Computed values

rev-vdW-DF2 run on the reaction Mo(NH2)(HI)I2* → Mo(NH2)I2* + HI* on Mo/N-terminated β-Mo2N(001) finished: Mo-I distance in the transition state (breaking bond) = 3.58 Å, magnitude of the transition state's imaginary frequency (rigid slab) = 45 cm-1, net Bader charge on the adsorbate in the transition state = -0.83 e, zero-point correction to the forward barrier = -0.03 eV
rev-vdW-DF2 run on dissociation of adsorbed MoI4 into MoI3* and I* on Si-terminated MoSi2(112) (tetragonal phase) bearing 4.0 N(CH3)2 per nm², surface cell area 1.24 nm² (remark: the saddle has no imaginary mode on a rigid slab; the layer rearranges into a higher form than its reference, and a lower one may exist) finished: Mo-I distance in the transition state (breaking bond) = 4.50 Å, net Bader charge on the adsorbate in the transition state = -0.42 e, zero-point correction to the forward barrier = -0.01 eV